Relaxed structures from a DFT study of these cases:
- an N vacancy with added H near the interface of SiO2 on the polar faces of GaN
- an N vacancy near the interface of SiO2 on the polar faces of GaN

They can include metastable forms and reference structures, such as a clean host or a free molecule. Learned potentials proposed many of the starting structures, and made any amorphous part.

A periodic cell (Ga79H7N74O73Si33, charge +2), relaxed in r2SCAN:
266
Lattice="11.4786 0 0 -0.4415 11.4701 0 0.483 -0.349 25.1699" pbc="T T T"
N 2.315 8.867 0.449
N 8.472 7.217 0.522
N 4.612 11.138 0.612
N 9.4 4.2 0.72
N 3.24 5.754 0.733
N 0.135 6.496 0.739
N 5.425 8.036 0.698
N 6.265 4.901 0.76
N 10.725 9.581 0.843
N 1.904 0.478 0.866
N 10.333 1.205 0.923
N 7.218 1.946 0.91
N 1.03 3.487 0.868
N 7.739 10.375 0.859
N 4.132 2.744 0.982
Ga 4.089 9.372 1.217
Ga 3.738 0.904 1.35
Ga 8.032 5.449 1.274
Ga 1.899 7.082 1.271
Ga 10.269 7.752 1.259
Ga 7.216 8.568 1.329
Ga 1.046 10.107 1.327
Ga 6.776 0.134 1.388
Ga 8.998 2.449 1.447
Ga 2.784 4.017 1.446
Ga 11.141 4.756 1.375
Ga 5.018 6.225 1.376
Ga 0.582 1.723 1.51
Ga 5.903 3.207 1.535
Ga 9.473 10.908 1.504
N 4.122 9.338 3.231
N 3.707 0.912 3.344
N 11.174 4.742 3.343
N 8.089 5.514 3.276
N 5.019 6.277 3.326
N 1.927 7.066 3.263
N 10.278 7.796 3.263
N 7.22 8.555 3.295
N 1.049 10.09 3.297
N 6.783 0.143 3.361
N 0.61 1.699 3.439
N 8.981 2.457 3.409
N 2.796 3.999 3.388
N 9.447 10.867 3.437
N 5.902 3.211 3.456
Ga 3.249 5.794 3.946
Ga 0.151 6.543 3.903
Ga 8.536 7.279 3.941
Ga 5.444 8.07 3.921
Ga 2.379 8.836 3.927
Ga 10.771 9.56 3.949
Ga 1.941 0.398 3.964
Ga 10.317 1.192 4.032
Ga 7.224 1.921 4.02
Ga 4.118 2.7 4
Ga 1.03 3.495 4.005
Ga 9.403 4.258 3.972
Ga 6.347 5.018 3.984
Ga 7.666 10.335 3.971
Ga 4.574 11.099 3.955
N 1.934 0.401 5.933
N 9.407 4.258 5.941
N 6.351 5.021 5.947
N 3.279 5.788 5.905
N 0.17 6.541 5.895
N 8.546 7.29 5.929
N 5.47 8.066 5.914
N 2.393 8.846 5.9
N 10.786 9.577 5.919
N 7.679 10.339 5.946
N 4.588 11.106 5.934
N 10.327 1.185 5.996
N 7.221 1.936 5.973
N 4.128 2.715 5.962
N 1.038 3.484 5.952
Ga 3.697 0.914 6.537
Ga 2.804 4.018 6.537
Ga 11.182 4.753 6.529
Ga 1.954 7.057 6.498
Ga 10.317 7.809 6.526
Ga 9.458 10.842 6.547
Ga 6.797 0.146 6.561
Ga 0.636 1.691 6.565
Ga 8.985 2.468 6.562
Ga 5.905 3.238 6.562
Ga 8.096 5.52 6.597
Ga 5.035 6.286 6.575
Ga 7.229 8.566 6.563
Ga 4.153 9.327 6.562
Ga 1.061 10.096 6.562
N 1.989 7.061 8.439
N 6.818 0.149 8.532
N 3.702 0.924 8.499
N 8.98 2.467 8.517
N 5.91 3.257 8.531
N 2.792 4.04 8.486
N 11.173 4.741 8.491
N 10.316 7.816 8.512
N 9.486 10.837 8.519
N 0.661 1.692 8.556
N 8.093 5.523 8.606
N 5.066 6.28 8.565
N 7.256 8.57 8.573
N 4.181 9.323 8.555
N 1.07 10.1 8.556
Ga 10.326 1.185 9.046
Ga 4.109 2.749 9.05
Ga 0.222 6.539 8.987
Ga 7.208 1.956 9.13
Ga 1.05 3.516 9.121
Ga 8.575 7.295 9.128
Ga 2.391 8.808 9.143
Ga 4.594 11.145 9.101
Ga 1.978 0.399 9.181
Ga 9.42 4.234 9.177
Ga 3.283 5.796 9.167
Ga 5.506 8.04 9.194
Ga 10.8 9.568 9.197
Ga 7.727 10.366 9.157
Ga 6.339 5 9.288
N 4.043 2.777 10.94
N 0.287 6.54 10.86
N 10.342 1.185 10.97
N 7.174 1.95 11.093
N 3.315 5.803 11.096
N 2.435 8.817 11.107
N 7.796 10.385 11.13
N 4.576 11.17 11.073
N 0.998 3.525 11.153
N 9.401 4.211 11.151
O 8.592 7.359 11.22
N 10.835 9.497 11.227
N 1.989 0.417 11.289
N 5.554 8.063 11.262
N 6.314 4.961 11.366
Ga 0.597 1.699 11.477
Ga 4.185 9.374 11.491
Ga 11.164 4.878 11.586
Ga 6.82 0.167 11.691
Ga 3.797 1.057 11.733
Ga 8.982 2.382 11.679
Ga 5.759 3.102 11.732
Ga 10.492 7.65 11.689
Ga 9.588 10.897 11.74
Ga 2.808 4.044 11.776
Ga 1.975 7.016 11.791
Ga 7.279 8.688 11.813
Ga 1.134 10.046 11.914
Ga 4.969 6.277 12.001
Ga 8.057 5.275 12.145
O 10.641 6.162 13.05
O 4.868 1.952 13.196
H 2.821 3.98 13.297
H 1.729 6.876 13.289
O 6.074 10.973 13.338
O 10.636 -0.035 13.391
O 8.782 1.9 13.417
O 1.358 9.662 13.655
O 4.859 6.44 13.821
O 7.528 8.948 13.783
Si 9.464 5.644 14.073
Si 9.653 0.872 14.312
H 8.161 8.389 14.277
Si 6.917 10.399 14.552
Si 4.853 2.363 14.795
O 5.974 3.567 14.839
O 9.942 4.338 14.881
O 3.141 8.078 14.928
O 8.625 -0.202 15.012
O 9.274 6.957 15.032
Si 2.266 9.443 14.955
O 3.357 10.661 14.991
Si 3.928 6.68 15.134
O 3.396 2.866 15.286
O 2.84 5.468 15.285
O 10.511 1.752 15.364
O 0.858 3.642 15.551
O 5.344 1.138 15.724
O 5.87 10.126 15.733
Si 10.783 3.28 15.835
Si 2.409 4.025 15.882
O 7.307 5.708 15.883
Si 4.543 11.047 16.025
Si 6.681 4.205 16.158
O 1.388 9.471 16.29
Si 8.359 6.873 16.389
O 4.78 6.772 16.546
O 8.031 8.452 16.645
O 7.805 3.187 16.684
O 10.361 9.78 16.859
O 5.537 4.387 17.279
O 10.263 3.386 17.375
O 2.513 4.074 17.469
Si 0.372 9.544 17.52
Si 8.891 9.568 17.516
O 4.085 10.791 17.534
O 9.059 6.364 17.741
O 7.964 10.875 17.693
Si 5.21 5.882 17.856
Si 8.766 3.135 18.008
O 0.425 8.139 18.335
O 0.797 10.778 18.498
O 6.586 6.365 18.62
O 8.575 1.741 18.778
Si 2.658 4.811 18.893
O 3.996 5.747 18.894
Si 7.928 0.271 18.997
O 8.306 4.296 19.047
Si 8.12 5.904 19.014
O 9.244 9.106 19.024
Si 4.795 -0.186 19.064
O 6.336 0.292 19.124
O 1.386 5.769 19.161
O 3.906 1.141 19.306
Si 0.952 7.264 19.602
O 2.793 3.606 19.934
O 3.981 10.029 20.033
Si 1.107 -0.195 20.052
O 2.263 7.983 20.21
O 1.567 1.336 20.321
Si 3.035 2.064 20.324
O 8.053 11.026 20.339
O 8.618 6.566 20.381
Si 9.336 10.046 20.364
O 10.6 11.041 20.45
O 11.22 7.108 20.683
Si 2.819 9.324 20.935
O 1.585 10.368 21.015
Si 9.741 7.319 21.291
O 9.408 8.896 21.477
O 3.893 2.188 21.686
O 5.344 0.057 22.323
O 3.218 8.903 22.453
Si 4.819 1.492 22.805
O 9.619 6.714 22.806
O 5.726 8.976 23.411
O 4.934 4.489 23.512
O 1.106 7.66 23.54
O 9.789 2.233 23.638
O 6.044 2.252 23.559
O 11.073 4.601 23.554
O 2.339 5.05 23.577
O 1.137 1.199 23.746
O 8.375 4.42 23.657
O 6.97 6.57 23.665
O 7.805 -0.242 23.809
O 4.277 6.928 23.819
Si 2.289 8.703 23.788
Ga 5.614 10.722 23.766
O 9.93 10.655 23.833
Ga 0.775 5.903 23.942
O 8.333 8.636 23.852
O 1.665 10.211 23.879
O 3.717 1.041 23.976
Ga 6.613 4.011 23.97
Si 8.526 7.047 23.95
Ga 10.871 0.898 24.111
Si 9.806 3.774 24.061
Si 3.789 5.395 24.101
Si 5.739 7.576 24.094
Si 2.327 0.288 24.273
Si 8.462 10.174 24.253
H 1.522 3.086 25.013
H 11.152 9.353 24.996
H 7.678 1.567 25.053
H 4.697 2.42 25.136

A periodic cell (Ga79H7N74O73Si33, charge +2), relaxed in r2SCAN:
266
Lattice="11.4786 0 0 -0.4415 11.4701 0 0.483 -0.349 25.1699" pbc="T T T"
N 2.31 8.885 0.45
N 8.469 7.237 0.517
N 4.607 11.155 0.611
N 9.393 4.222 0.723
N 3.232 5.774 0.739
N 0.127 6.518 0.742
N 5.42 8.052 0.701
N 6.259 4.922 0.761
N 10.722 9.601 0.844
N 1.902 0.5 0.864
N 10.327 1.225 0.924
N 7.21 1.965 0.906
N 1.024 3.511 0.87
N 7.735 10.388 0.854
N 4.124 2.767 0.98
Ga 4.083 9.39 1.215
Ga 3.736 0.925 1.345
Ga 8.024 5.471 1.272
Ga 1.89 7.103 1.273
Ga 10.263 7.773 1.257
Ga 7.21 8.584 1.326
Ga 1.043 10.129 1.324
Ga 6.772 0.152 1.379
Ga 8.99 2.47 1.442
Ga 11.134 4.778 1.376
Ga 5.009 6.243 1.379
Ga 0.577 1.745 1.504
Ga 5.896 3.227 1.531
Ga 2.777 4.038 1.452
Ga 9.467 10.927 1.499
N 4.112 9.359 3.232
N 3.703 0.936 3.34
N 11.166 4.768 3.347
N 8.08 5.54 3.279
N 5.007 6.299 3.331
N 1.916 7.088 3.269
N 10.269 7.819 3.267
N 7.21 8.576 3.295
N 1.042 10.112 3.299
N 6.773 0.166 3.354
N 0.604 1.726 3.435
N 8.97 2.483 3.405
N 2.788 4.024 3.395
N 9.438 10.889 3.435
N 5.893 3.236 3.453
Ga 0.141 6.568 3.908
Ga 8.527 7.304 3.943
Ga 5.432 8.091 3.922
Ga 2.372 8.856 3.929
Ga 10.762 9.584 3.948
Ga 1.937 0.424 3.953
Ga 10.308 1.218 4.018
Ga 7.213 1.944 4.014
Ga 4.111 2.723 3.999
Ga 1.021 3.52 4.006
Ga 9.394 4.282 3.969
Ga 6.336 5.041 3.983
Ga 3.238 5.82 3.955
Ga 7.653 10.359 3.962
Ga 4.566 11.122 3.953
N 1.93 0.431 5.92
N 9.399 4.287 5.942
N 6.337 5.048 5.949
N 3.263 5.819 5.92
N 0.155 6.569 5.91
N 8.536 7.32 5.939
N 5.454 8.088 5.916
N 2.382 8.862 5.907
N 10.774 9.603 5.926
N 7.659 10.367 5.934
N 4.575 11.129 5.933
N 10.313 1.216 5.979
N 7.207 1.962 5.967
N 4.122 2.742 5.963
N 1.027 3.513 5.957
Ga 3.691 0.943 6.538
Ga 0.624 1.712 6.548
Ga 2.798 4.043 6.537
Ga 11.171 4.781 6.537
Ga 1.935 7.081 6.522
Ga 10.305 7.836 6.534
Ga 1.061 10.128 6.543
Ga 9.433 10.878 6.522
Ga 6.782 0.174 6.562
Ga 8.969 2.495 6.552
Ga 5.898 3.265 6.569
Ga 8.082 5.542 6.591
Ga 5.022 6.312 6.588
Ga 7.208 8.598 6.557
Ga 4.141 9.352 6.568
N 6.801 0.18 8.532
N 3.699 0.96 8.501
N 0.648 1.706 8.53
N 8.96 2.5 8.504
N 5.909 3.29 8.54
N 2.789 4.067 8.485
N 11.166 4.77 8.513
N 1.951 7.083 8.482
N 1.08 10.141 8.531
N 9.448 10.886 8.485
N 8.08 5.546 8.601
N 5.051 6.304 8.584
N 10.299 7.855 8.558
N 7.223 8.605 8.56
N 4.16 9.349 8.561
Ga 10.307 1.226 9.026
Ga 0.195 6.556 9.033
Ga 7.199 1.98 9.147
Ga 4.112 2.782 9.059
Ga 1.052 3.517 9.097
Ga 8.522 7.324 9.094
Ga 10.793 9.668 9.115
Ga 4.582 11.172 9.113
Ga 1.977 0.437 9.178
Ga 9.401 4.253 9.174
Ga 3.268 5.817 9.185
Ga 5.484 8.07 9.219
Ga 2.375 8.841 9.155
Ga 7.702 10.394 9.167
Ga 6.335 5.028 9.31
N 10.32 1.232 10.94
N 4.062 2.824 10.948
N 0.176 6.568 10.976
N 7.17 1.976 11.111
N 1.016 3.506 11.099
N 9.402 4.224 11.146
N 3.274 5.832 11.12
N 2.4 8.841 11.126
N 10.841 9.641 11.128
N 7.773 10.4 11.12
N 4.561 11.194 11.081
O 8.567 7.362 11.216
N 1.997 0.454 11.286
N 5.521 8.086 11.258
N 6.356 5.01 11.409
Ga 10.385 7.861 11.368
Ga 0.575 1.693 11.488
Ga 11.18 4.797 11.546
Ga 4.164 9.401 11.51
Ga 6.81 0.189 11.728
Ga 3.807 1.098 11.744
Ga 8.97 2.394 11.709
Ga 9.541 10.957 11.717
Ga 5.775 3.144 11.766
Ga 2.798 4.053 11.778
Ga 1.943 7.059 11.81
Ga 7.22 8.737 11.943
Ga 1.121 10.107 11.928
Ga 4.965 6.304 12.009
Ga 8.142 5.346 12.155
O 4.859 1.99 13.195
O 10.734 0.004 13.318
H 2.71 3.982 13.297
H 1.657 6.874 13.316
O 8.86 1.867 13.44
O 11.045 5.447 13.373
O 6.075 11.089 13.391
H 0.356 5.911 13.728
O 7.429 8.87 13.735
O 1.336 9.659 13.653
O 4.79 6.338 13.823
Si 9.559 5.391 14.21
Si 9.701 0.786 14.318
Si 6.952 10.265 14.469
Si 4.87 2.373 14.804
O 6.027 3.547 14.827
O 3.121 8.054 14.858
Si 2.284 9.444 14.933
O 3.397 10.636 14.93
O 8.256 11.133 14.927
O 9.763 4.056 15.058
Si 3.881 6.65 15.13
O 9.6 6.733 15.114
O 3.407 2.901 15.264
O 2.734 5.477 15.302
O 10.554 1.579 15.448
O 0.814 3.584 15.611
O 5.325 1.139 15.726
O 5.909 10.114 15.707
O 7.405 5.694 15.8
Si 10.768 3.104 15.948
Si 2.377 4.002 15.894
Si 4.586 11.024 15.979
Si 6.737 4.211 16.137
Si 8.499 6.84 16.328
O 1.448 9.462 16.292
O 4.738 6.766 16.531
O 8.171 8.411 16.568
O 7.795 3.169 16.746
O 10.43 9.817 16.852
O 5.562 4.416 17.22
O 10.27 3.225 17.491
O 2.535 4.036 17.473
Si 0.425 9.549 17.517
Si 8.947 9.556 17.463
O 4.071 10.764 17.479
O 9.073 6.313 17.739
O 7.998 10.85 17.666
Si 5.216 5.886 17.833
Si 8.737 3.086 18.078
O 0.459 8.139 18.331
O 0.866 10.773 18.497
O 6.59 6.364 18.596
O 8.5 1.701 18.843
Si 2.674 4.792 18.888
O 4.014 5.721 18.884
Si 4.768 -0.222 19.012
Si 7.911 0.202 18.981
Si 8.119 5.891 19.002
O 9.279 9.078 18.978
O 6.321 0.195 19.092
O 8.3 4.281 19.088
O 1.399 5.752 19.131
O 3.917 1.132 19.272
Si 0.959 7.24 19.591
O 2.795 3.591 19.933
Si 1.113 -0.21 20.047
O 3.927 10.018 20.004
O 2.263 7.941 20.235
O 1.594 1.31 20.337
Si 3.056 2.047 20.305
Si 9.351 10.016 20.318
O 8.036 10.948 20.32
O 8.605 6.569 20.372
O 10.589 11.05 20.388
O 11.22 7.059 20.66
Si 2.795 9.305 20.932
O 1.538 10.32 21.029
Si 9.746 7.301 21.27
O 9.454 8.886 21.449
O 3.923 2.186 21.661
O 5.342 0.058 22.326
O 3.216 8.909 22.455
Si 4.828 1.499 22.797
O 9.616 6.716 22.796
O 5.728 8.986 23.416
O 4.92 4.489 23.528
O 1.094 7.684 23.546
O 9.782 2.249 23.646
O 6.053 2.261 23.553
O 11.071 4.614 23.561
O 2.331 5.071 23.584
O 8.369 4.436 23.662
O 6.969 6.584 23.667
O 7.804 -0.226 23.812
O 1.133 1.222 23.751
O 4.278 6.937 23.82
Si 2.283 8.722 23.786
O 8.342 8.652 23.834
Ga 5.615 10.731 23.766
O 9.932 10.672 23.835
Ga 0.766 5.925 23.94
Si 8.527 7.062 23.938
O 1.668 10.234 23.881
O 3.715 1.068 23.968
Ga 6.608 4.022 23.966
Ga 10.868 0.916 24.109
Si 9.801 3.791 24.063
Si 3.782 5.409 24.106
Si 5.737 7.587 24.095
Si 8.463 10.188 24.245
Si 2.328 0.312 24.27
H 7.67 1.588 25.048
H 1.518 3.115 25.015
H 11.15 9.371 24.996
H 4.681 2.447 25.133

A periodic cell (Ga79H7N74O73Si33, charge +2), relaxed in r2SCAN:
266
Lattice="11.4786 0 0 -0.4415 11.4701 0 0.483 -0.349 25.1699" pbc="T T T"
N 2.326 8.86 0.441
N 8.482 7.21 0.515
N 4.615 11.135 0.611
N 9.407 4.197 0.718
N 3.244 5.749 0.735
N 0.141 6.494 0.736
N 5.433 8.027 0.696
N 6.271 4.897 0.759
N 10.734 9.577 0.833
N 1.914 0.479 0.852
N 10.337 1.203 0.917
N 7.222 1.944 0.907
N 1.035 3.486 0.865
N 7.745 10.369 0.857
N 4.136 2.741 0.98
Ga 4.095 9.365 1.21
Ga 3.742 0.902 1.349
Ga 8.038 5.445 1.27
Ga 1.904 7.079 1.269
Ga 10.276 7.749 1.253
Ga 7.224 8.56 1.321
Ga 1.056 10.105 1.308
Ga 6.782 0.131 1.38
Ga 9.002 2.447 1.443
Ga 2.787 4.013 1.448
Ga 11.146 4.754 1.372
Ga 5.021 6.219 1.376
Ga 0.587 1.72 1.5
Ga 5.905 3.204 1.533
Ga 9.481 10.905 1.494
N 4.12 9.332 3.226
N 3.705 0.91 3.342
N 11.173 4.738 3.342
N 8.088 5.508 3.274
N 5.016 6.27 3.329
N 1.925 7.059 3.266
N 10.28 7.789 3.259
N 7.221 8.548 3.289
N 1.049 10.086 3.283
N 6.783 0.141 3.352
N 0.611 1.697 3.432
N 8.98 2.456 3.408
N 2.794 3.994 3.391
N 9.451 10.863 3.427
N 5.897 3.208 3.456
Ga 0.148 6.535 3.907
Ga 8.537 7.271 3.936
Ga 5.444 8.065 3.914
Ga 2.375 8.832 3.919
Ga 10.773 9.554 3.94
Ga 4.573 11.096 3.943
Ga 1.938 0.392 3.954
Ga 10.317 1.188 4.023
Ga 7.221 1.918 4.014
Ga 4.113 2.697 4.005
Ga 1.027 3.491 4.004
Ga 9.402 4.257 3.973
Ga 6.347 5.013 3.982
Ga 3.247 5.788 3.952
Ga 7.667 10.332 3.954
N 1.924 0.392 5.923
N 9.402 4.262 5.947
N 6.345 5.015 5.949
N 3.271 5.777 5.918
N 0.162 6.527 5.904
N 8.545 7.278 5.923
N 5.465 8.061 5.91
N 2.38 8.838 5.895
N 10.782 9.565 5.911
N 7.676 10.34 5.924
N 4.581 11.104 5.919
N 10.322 1.183 5.987
N 7.21 1.934 5.968
N 4.115 2.71 5.975
N 1.029 3.48 5.954
Ga 6.791 0.138 6.545
Ga 3.683 0.9 6.532
Ga 8.977 2.469 6.55
Ga 11.176 4.741 6.549
Ga 1.942 7.051 6.499
Ga 10.31 7.8 6.532
Ga 7.237 8.566 6.538
Ga 4.141 9.328 6.539
Ga 9.455 10.836 6.53
Ga 0.632 1.685 6.558
Ga 5.897 3.235 6.562
Ga 2.786 4.01 6.555
Ga 8.084 5.516 6.61
Ga 5.029 6.281 6.57
Ga 1.051 10.091 6.563
N 1.972 7.053 8.443
N 6.807 0.139 8.515
N 3.675 0.9 8.493
N 0.656 1.684 8.54
N 8.965 2.474 8.497
N 5.891 3.255 8.54
N 2.763 4.026 8.524
N 11.164 4.716 8.528
N 10.306 7.799 8.519
N 7.27 8.577 8.528
N 4.159 9.33 8.527
N 9.487 10.829 8.495
N 8.058 5.52 8.631
N 5.057 6.288 8.574
N 1.056 10.096 8.562
Ga 10.319 1.188 9.011
Ga 4.094 2.714 9.026
Ga 0.209 6.523 9.007
Ga 7.205 1.944 9.106
Ga 5.515 8.077 9.105
Ga 2.378 8.803 9.129
Ga 7.731 10.366 9.141
Ga 4.584 11.142 9.089
Ga 1.946 0.399 9.218
Ga 1.018 3.468 9.167
Ga 9.391 4.233 9.195
Ga 3.275 5.802 9.161
Ga 8.557 7.294 9.151
Ga 10.787 9.556 9.193
Ga 6.3 4.995 9.319
N 10.304 1.197 10.895
N 4.03 2.7 10.917
N 0.268 6.516 10.88
N 7.18 1.911 11.059
N 3.263 5.763 11.087
N 5.628 8.247 11.125
N 2.423 8.789 11.101
N 7.821 10.39 11.102
N 4.576 11.162 11.073
N 9.36 4.221 11.166
O 8.58 7.351 11.196
N 1.954 0.391 11.303
N 0.952 3.432 11.349
N 10.822 9.486 11.251
H 5.394 7.31 11.432
N 6.236 4.878 11.489
Ga 4.146 9.39 11.472
Ga 8.969 2.379 11.647
Ga 2.773 3.956 11.633
Ga 11.13 4.86 11.639
Ga 6.841 0.137 11.681
Ga 3.763 0.998 11.74
Ga 5.762 2.978 11.727
Ga 10.453 7.629 11.704
Ga 9.596 10.927 11.683
Ga 0.476 1.555 11.762
Ga 1.952 6.999 11.79
Ga 7.356 8.719 11.911
Ga 1.128 10.023 11.922
Ga 8.012 5.247 12.235
Ga 4.648 5.543 12.465
H 3.608 4.234 13.092
O 10.627 6.156 13.058
O 10.944 0.331 13.211
O 4.847 1.944 13.192
H 1.767 6.867 13.3
O 8.864 1.948 13.406
O 6.176 11.209 13.397
O 7.449 8.904 13.705
O 1.408 9.708 13.666
O 4.815 6.556 13.929
Si 9.485 5.647 14.127
Si 9.778 0.926 14.256
Si 7.053 10.331 14.419
Si 4.853 2.381 14.788
O 5.939 3.627 14.824
O 9.962 4.281 14.832
O 8.459 11.123 14.76
O 3.5 10.628 14.928
Si 2.299 9.52 14.983
O 3.026 8.077 15.056
O 3.366 2.887 15.208
O 9.422 6.884 15.152
O 2.827 5.461 15.291
Si 3.862 6.726 15.255
O 10.53 1.743 15.424
O 0.859 3.647 15.579
O 5.346 1.192 15.743
O 6.045 10.227 15.691
Si 10.78 3.287 15.855
Si 2.408 4.018 15.9
O 7.269 5.789 15.867
Si 4.675 11.059 15.975
Si 6.664 4.281 16.142
O 1.429 9.701 16.307
Si 8.371 6.924 16.381
O 7.793 3.266 16.666
O 4.704 6.817 16.654
O 8.057 8.49 16.661
O 10.39 9.824 16.834
O 5.519 4.432 17.268
O 10.243 3.433 17.383
O 2.555 4.057 17.48
Si 0.387 9.612 17.517
Si 8.92 9.613 17.491
O 4.168 10.777 17.474
O 8 10.931 17.657
O 9.005 6.384 17.762
Si 5.186 5.893 17.922
Si 8.738 3.184 18.003
O 0.483 8.165 18.262
O 0.76 10.808 18.553
O 6.546 6.38 18.686
O 8.546 1.782 18.752
Si 2.639 4.797 18.913
Si 4.8 -0.184 19.01
Si 7.928 0.3 18.965
O 3.986 5.712 18.968
Si 8.09 5.927 19.035
O 9.297 9.174 19.007
O 6.336 0.307 19.11
O 8.274 4.317 19.066
O 1.367 5.773 19.126
O 3.885 1.135 19.247
Si 0.953 7.285 19.551
O 2.74 3.586 19.946
O 3.962 10.044 19.993
Si 1.099 -0.194 20.112
O 2.274 7.976 20.175
Si 3.054 2.049 20.312
O 8.053 11.062 20.312
O 1.595 1.319 20.393
O 8.604 6.586 20.398
Si 9.336 10.085 20.365
O 10.595 11.079 20.535
O 11.207 7.165 20.625
Si 2.825 9.313 20.91
O 1.575 10.33 21.037
Si 9.74 7.35 21.275
O 9.376 8.92 21.467
O 3.971 2.19 21.633
O 5.344 0.041 22.333
O 3.237 8.875 22.424
Si 4.846 1.494 22.79
O 9.645 6.736 22.793
O 5.729 8.968 23.417
O 6.077 2.246 23.546
O 4.934 4.466 23.525
O 1.119 7.663 23.532
O 9.793 2.233 23.636
O 11.081 4.603 23.554
O 2.344 5.047 23.578
O 1.137 1.189 23.738
O 8.388 4.432 23.659
O 6.981 6.562 23.657
O 7.811 -0.249 23.809
O 4.29 6.914 23.816
Si 2.313 8.697 23.766
O 9.936 10.647 23.835
Ga 5.62 10.714 23.77
Ga 0.782 5.907 23.937
Si 8.54 7.037 23.938
O 8.333 8.627 23.856
O 1.715 10.215 23.865
O 3.715 1.083 23.951
Ga 6.625 4.007 23.965
Ga 10.873 0.893 24.102
Si 9.815 3.774 24.058
Si 3.795 5.386 24.103
Si 5.75 7.565 24.091
Si 2.344 0.296 24.257
Si 8.467 10.166 24.25
H 7.68 1.569 25.049
H 1.529 3.091 25.01
H 11.156 9.344 24.985
H 4.69 2.419 25.133
